- rhombohedral CrTiCN (space group R3m): r2SCAN magnetic moment 0.62 μB per atom
- RuRh3Co2 (space group C2/m), +1.2% biaxial strain in the (001) plane: PBEsol magnetic moment 0.49 μB per atom
- cubic Fe3Si (space group Fm-3m): PBEsol magnetic moment 1.21 μB per atom [observed: saturation moment per atom = 1.2 μB (DO3, extrapolated to 0 K)]
- tetragonal Hf2NbTiO8 (space group P-42m), +1.6% uniaxial strain parallel to [001]: PBE magnetic moment 0.08 μB per atom
- rhombohedral CoV2RuO6 (space group R3), (0001)-plane biaxial strain: +1%: PBEsol magnetic moment 0.30 μB per atom
- cubic MoMg (space group Pm-3m), in the unit cell of TiMg: PBEsol (remark: doubtful) magnetic moment 0.52 μB per atom
- RbNa7Co2O6 (space group C2/m): r2SCAN magnetic moment 0.00 μB per atom
- orthorhombic VSi4C5 (space group Imm2), in the unit cell of NbSi4C5: PBE magnetic moment 0.10 μB per atom
- hexagonal MoVS4 (space group P-6m2), (0001)-plane biaxial strain: -0.8%: PBE+D3(BJ) magnetic moment 0.12 μB per atom
- orthorhombic Pb2FeNbO6 (space group Pmm2): PBE magnetic moment 0.50 μB per atom
- CrTe2, sheet: LDA (remark: not the ground state) magnetic moment 0.79 μB per atom
- ScMn6Sn6 (space group P6/mmm), spins ferromagnetic: r2SCAN magnetic moment 1.04 μB per atom
- CsCl-type MnHg (space group Pm-3m): AM05+SOC magnetic moment 0.00 μB per atom
- triclinic MnCu2Hf2F14 (space group P1): r2SCAN magnetic moment 0.36 μB per atom
- tetragonal SrFeO2 (space group P4/mmm), ferromagnetically ordered: PBE magnetic moment 0.79 μB per atom
- rhombohedral ScRuFe2O6 (space group R3), +2.25% [0001]/[11-20] shear strain: PBEsol magnetic moment 0.10 μB per atom